Computed values

Pb2SnSTeSe in No. 8 / GGA-PBEsol / enthalpy of formation: -0.4 eV atom⁻¹
Ca6Pt2Au in No. 162 / PET-MAD-S 1.6 (machine-learned potential) / enthalpy of formation: -0.7 eV atom⁻¹